gaseous NbCl5(thf), name: pentachloro(tetrahydrofuran)niobium / ωB97X-D3(BJ) / Hirshfeld charge on the Nb atom 0.72 e / least positive Hirshfeld charge on one Cl atom -0.21 e / most positive Hirshfeld charge on one Cl atom -0.13 e / Hirshfeld charge on the tetrahydrofuran ligand 0.22 e
gaseous NbCl5(NCMe)⁻, doublet, in loosely held pieces, anion of: (acetonitrile)pentachloroniobium / ωB97X-D3(BJ) / Hirshfeld charge on the Nb atom 0.57 e / least positive Hirshfeld charge on one Cl atom -0.36 e / most positive Hirshfeld charge on one Cl atom -0.24 e / Hirshfeld spin population on the Nb atom 0.81 / lowest Hirshfeld spin population on one Cl atom 0.00 / highest Hirshfeld spin population on one Cl atom 0.06